Compound & System & Theory & Remark & ω_harm [cm-1] \\
\hline
α-cristobalite SiO2(101) with a single-silanol density of 4.9 nm⁻² & band of the umbrella of CH3 bonded to N (one mode per cell) at the reacting site before the step O-Hf(C5H5)(NMe2)(OH)* + H2O → O-Hf(C5H5)(OH)2* + HNMe2 (earlier: HfCp(NMe2)3 binds at O-H and loses NMe2 as HNMe2, then H2O replaces the grafted group's NMe2 with OH, releasing HNMe2), 1.6 nm² cell & DFT-PBEsol & such values missed their lab check in r2SCAN+rVV10 & 1369 \\